Simulation summary

the reaction MoOCl4* → MoOCl3* + Cl* on Mo(110) precovered with 6.2 O per nm², 1.12 nm² cell
functional: harmonic transition-state theory on optB88-vdW//rev-vdW-DF2
remark: the same calculation in rev-vdW-DF2 missed its lab check on clean surfaces' barriers; no saddle, as the path falls straight to the products; may be too fast, as any rise to the separated fragments isn't counted
log10(sr) at 300 °C, with sr the reactive sticking coefficient without blocking by the layer: 0.0

reaction Ru(Me-amd)2(CO)2* → Ru(Me-amd)2(CO)* + CO* on Ru(0001) precovered with 10.1 H per nm², 1.59 nm² cell, Me-amd: N,N'-dimethylacetamidinate
functional: harmonic transition-state theory on RPBE//rev-vdW-DF2
remark: the search may have missed a lower arrangement of the layer; any barrier to entering the layer is left out; may be too fast, as any rise to the separated fragments isn't counted
log10(sr) at 300 °C, with sr the reactive sticking coefficient without blocking by the layer: -18.6